Calculated properties

Q: What does HSE06 with r²SCAN's spin-orbit shift give for a HfSSe/WSSe heterobilayer?
A: The computed energy gap of WSSe is 1.904 eV and the computed energy gap of HfSSe is 1.411 eV.

Q: What does HSE06 give for As substituting for Si at the β-Si3N4/Si(111) interface (sheet concentration of 1.95×10¹⁴ atoms/cm²) (remark: another sort of site lies lower; an idealized interface; this method failed its lab check)?
A: The E(Si site, interior of Si) − E(main interface site) is 0.33 eV, the site energy when replacing a host atom in the third silicon atomic layer, with the main interface site taken as zero is 0.00 eV, the relative total energy with the impurity replacing an interfacial N atom, main interface site as zero is -0.08 eV and the E_bulk − E_interface for a substitutional dopant on the Si site of β-Si3N4, with E_interface taken at the main interface site is 5.92 eV.

Q: What does r²SCAN+rVV10 give for Rh(001) on MoN(10−11) (δ-MoN structure)?
A: The ideal work of separation is 4.37 J m-2, the work of adhesion (capped at twice the metal surface energy) is 4.37 J m-2, the Young's contact angle is 65 ° and the interlayer distance at the interface is 1.89 angstrom.

Task: estimate the r²SCAN+rVV10 result for LaAlO3 (110) [Pm-3m] deposited on CoSi2 (110) [Fm-3m] (remark: an idealized interface; this method failed its lab check).
Answer: clamped-ion interfacial 1/C 0.2 m²/F and EOT adder in the frozen-ion approximation 0.1 angstrom

Q: What does r²SCAN+rVV10 with HSE06 band edges give for SnO2 (100) [P42/mnm] on top of CaO (100) [Fm-3m]?
A: The ΔEv (SnO2 relative to CaO) is -2.55 eV and the ΔEc (SnO2 relative to CaO) is -5.01 eV.

Task: estimate the HSE06+SOC result for GaN/In0.0625Al0.1875Ga0.75N on GaN(0001).
Answer: ΔEc (In0.0625Al0.1875Ga0.75N relative to GaN) 0.048 eV, computed energy gap of GaN 3.223 eV and computed energy gap of In0.0625Al0.1875Ga0.75N 3.314 eV

Q: What does r²SCAN with HSE06 band edges give for NiGa on GaN(000-1) (remark: this method failed its lab check)?
A: The Schottky barrier to the conduction band is 0.64 eV and the Schottky barrier to the valence band is 2.51 eV.

Task: estimate the r²SCAN result for a Pt3Si contact on 3C-SiC (110).
Answer: γ_int 0.65 J m-2

Task: estimate the r²SCAN with HSE06 band edges result for crystalline AuIr/HfO2 (remark: a learned potential made the glass; doubtful).
Answer: Schottky barrier to the valence band 2.939 eV

Task: estimate the r²SCAN with HSE06 band edges result for a Sr contact on AlGaSb2 (001) (remark: this method failed a lab check: a barrier's change between two contacts on one III–V crystal; this method failed a lab check: a barrier's change between two nitrides or other such compounds on Si or Ge).
Answer: Schottky barrier to the conduction band 0.37 eV and Schottky barrier to the valence band 0.48 eV

Task: estimate the r²SCAN+rVV10 result for BaSiN2 (010) [Cmce] deposited on ZnAs (010) [Pbca].
Answer: ideal work of separation 0.51 J m-2, shortest distance across the interface 3.42 angstrom and dipole-induced potential shift at the interface -2.12 eV

Q: What does r²SCAN give for chlorine on an interstitial interface site of a TiSi(010) film on Si(110) (sheet concentration of 1.59×10¹⁴ atoms/cm²) (remark: another sort of site lies lower; a lone dopant may differ; an idealized interface; this method failed its lab check)?
A: The n-type Schottky barrier height is 0.40 eV and the ΦBp is 0.38 eV.

Q: What does r²SCAN+rVV10 give for the In (101)–Re-terminated rhenium diboride-structured ReB2 (0001) interface?
A: The ideal work of separation is 2.95 J m-2, the work of adhesion (capped at twice the metal surface energy) is 1.03 J m-2, the Young's contact angle is 0 ° and the interlayer distance at the interface is 2.39 angstrom.

Task: estimate the r²SCAN+rVV10 result for P6/mmm YSi2(10-10) on P-3m1 La2O2Se(01-11).
Answer: shortest distance across the interface 1.82 angstrom and dipole-induced potential shift at the interface 1.59 eV

Task: estimate the HSE06 with r²SCAN's spin-orbit shift result for a phosphorene/PtSeTe heterobilayer.
Answer: computed energy gap of PtSeTe 1.131 eV and computed energy gap of phosphorene 1.554 eV

Q: What does r²SCAN give for Zr on BeTe(001)?
A: The γ_int is -0.39 J m-2.